First-principles data

crystal; system; method; remark; reaction barrier with respect to the adsorbed initial state [eV]; overall barrier for reaction and desorption, taken as the largest uphill energy difference from any earlier to any later state [eV]
OH-terminated α-cristobalite SiO2(101) with 4.9 OH nm⁻² as single silanols; "reaction Zn-O-H* + SiH(NMe2)3 → Zn-O-SiH(NMe2)2* + HNMe2 (next cycle's ligand exchange; following O-H* + ZnMe2 → O-ZnMe* + CH4 and then O-ZnMe* + H2O → O-Zn(OH)* + CH4; the grafted Zn is bonded to one O and one OH of the surface), slab area 1.63 nm² per cell"; r2SCAN+rVV10; "this method missed its lab check on barriers; a higher saddle may lie on the way; other bonds change too; the barrier may be largely the molecule's release from another site; the reference surface relaxed to a lower form"; 0.40; 0.40